Simulation summary

ZnPbTe$_{2}$ (space group I4/mcm)
functional: DFT-PBE
ΔH$_{f}$: -0.3 eV/atom

CdTe$_{2}$ (space group Pa$\bar{3}$)
functional: DFT-PBEsol
ΔH$_{f}$: -0.2 eV/atom

Cd$_{2}$BeSe$_{2}$Te (space group P3m1)
functional: PET-OMAD-S (machine-learned potential)
ΔH$_{f}$: -0.5 eV/atom

HfWTi2O8 (space group C222)
functional: DFT (r2SCAN)
remark: doubtful: it includes the strain energy of another functional's geometry
ΔH$_{f}$: -3.1 eV/atom

HfBa$_{2}$Te$_{4}$ (space group I4/mmm)
functional: DFT (r2SCAN)
remark: doubtful: it includes the strain energy of another functional's geometry
ΔH$_{f}$: -1.5 eV/atom

LaSi$_{2}$TaO$_{8}$ (space group I$\bar{4}$m2)
functional: DFT (r2SCAN)
ΔH$_{f}$: -3.1 eV/atom

Sn2Si3C5 (space group Cm)
functional: DFT-PBE
ΔH$_{f}$: 0.2 eV/atom

Ca$_{4}$CI$_{4}$ (space group I4/mmm)
functional: DFT-PBEsol
ΔH$_{f}$: -1.1 eV/atom